First-principles data

Task: estimate the DFT (PBEsol) result for a neutral vacant Y site (Vac_Y) in Al2YLaO6 (space group R32) (40-atom cell).
Answer: net magnetic moment of the simulation cell (spin only) 2.943 μ_B and largest single-site spin moment (m_max) 0.250 μ_B

Task: estimate the DFT (PBE) result for a (11-20) film of AlBN2 (about 7 Å thick (on the ordered crystal's own axes)).
Answer: electron affinity 2.5 eV

Task: estimate the DFT (PBEsol) result for Pt substituting for Ag in Ag2O (space group P42/nnm) (under -0.8% of biaxial strain in the (001) plane, 1 in 16).
Answer: lattice parameter along the a axis 4.685 Å, unit-cell edge length c 4.718 Å, mean dopant–neighbour distance over the 2 closest atoms 1.961 Å and change in average atomic volume -2.782 %

Task: estimate the DFT (PBE) result for a (100) slab of Pt2Si (space group I4/mmm) (4.0 Å film).
Answer: vacuum work function 5.3 eV
When Pt2Si (I4/mmm) is measured, the work function is 5.6 eV (approximate mid-value of reported values).

Q: What does HSE06 hybrid DFT give for a sheet of PdPtBrCl3?
A: The electron affinity is 4.5 eV.

Task: estimate the HSEsol result for the (11-20) surface of Al2PAs (space group R3m) (7.9 Å film).
Answer: valence band maximum below the vacuum level 6.0 eV

Task: estimate the MACE-MPA-0 (machine-learned potential) result for ReW4 (space group R-3m).
Answer: volume 16 A^3/atom

Q: What does DFT-LDA give for a (110) slab of NbTaC2 (space group P4/mmm) (4.4 Å film)?
A: The density of electronic states g(E) within roughly 0.2 eV on either side of the Fermi level is 0.365 states/eV per atom.

Q: What does DFT-LDA give for a neutral vacant S site (Vac_S) in a sheet of HfSSe (36-atom cell) (remark: doubtful)?
A: The vacuum work function is 5.0 eV.

Q: What does MACE-MPA-0 (machine-learned potential) give for the (11-20) surface of Sc3AlN4 (space group R-3m) (4.7 Å film)?
A: The surface energy γ is 2.6 J/m2.

Task: estimate the RPBE result for a (100) slab of CoMo2S4 (space group C2/m) (16.9 Å film).
Answer: vacuum work function 3.2 eV

Task: estimate the PBE+D4 result for the (11-20) surface of Li4SSe (space group R-3m) (6.2 Å film).
Answer: surface energy γ 0.6 J/m2

Q: What does DFT (PBEsol) give for the (110) surface of B2 AuMg (space group Pm-3m) (9.2 Å film)?
A: The mean distance to the closest neighbouring atom is 2.776 Å, the slab thickness between the outermost nuclei is 6.954 Å and the closest atom–atom distance is 2.742 Å.

Q: What does DFT (PBEsol) give for a sheet of 1T-NbS2 (space group P-3m1) (2 layers)?
A: The vacuum work function is 5.5 eV.

Task: estimate the DFT (PBEsol) result for a neutral Mo vacancy (site 1 of 2) in delta-MoN (space group P63mc) (32-atom cell, N-rich) (remark: doubtful).
Answer: ΔE_f 0.2 eV

Task: estimate the DFT (PBE) result for a (010) film of WHfO4 (about 10 Å thick ({110} on the underlying tetragonal axes), with S for the outermost O).
Answer: density of electronic states g(E) within roughly 0.2 eV on either side of the Fermi level 0.603 states/eV per atom

Task: estimate the DFT (PBE) result for Zn2SSe (space group R3m).
Answer: lattice parameter along the a axis 3.953 Å, unit-cell edge length c 19.39 Å, density ρ 4.592 g/cm3, mean distance to the closest neighbouring atom 2.390 Å and closest atom–atom distance 2.356 Å

Q: What does PBE+D3(BJ) give for Janus PtSSe?
A: The lattice parameter along the a axis is 3.676 Å and the unit-cell edge length c is 4.719 Å.

Q: What does rev-vdW-DF2 give for a sheet of CrPS4 (space group C2/m) (2 layers)?
A: The largest single-site spin moment (m_max) is 2.777 μ_B.

Task: estimate the DFT (PBEsol) result for a neutral vacant Ni site (Vac_Ni) in CuAu-type PtNi (32-atom cell).
Answer: density of electronic states g(E) within roughly 0.4 eV on either side of the Fermi level 1.421 states/eV per atom, degree of spin polarisation around E_F -37.58 % and largest single-site spin moment (m_max) 0.856 μ_B

Task: estimate the DFT (PBE) result for a neutral Mg self-interstitial (Mg_i) in MgSrSe2 (space group R-3m) (under -1.5% of biaxial strain in the (0001) plane ({111} on the underlying cubic axes), 28-atom cell, from the pure elements) (remark: doubtful: it includes the strain energy of another functional's geometry).
Answer: ΔE_f 4.1 eV

Task: estimate the DFT (PBEsol) result for In2GaAlSb2As2 (space group Cm).
Answer: energy relative to the composition-weighted average of In2GaAlSb4 and In2GaAlAs4 in their Cm forms 17.38 meV/atom

Q: What does PBE+D3(BJ) give for Si substituting for Ga (next to 4 As) in Ga3Al2P3As2 (space group Cm) (1 in 9) (remark: doubtful: it includes the strain energy of another functional's geometry)?
A: The substitution energy E_sub is 1.4 eV.

Q: What does DFT-LDA give for a sheet of FeCdBr4?
A: The vacuum work function is 5.5 eV.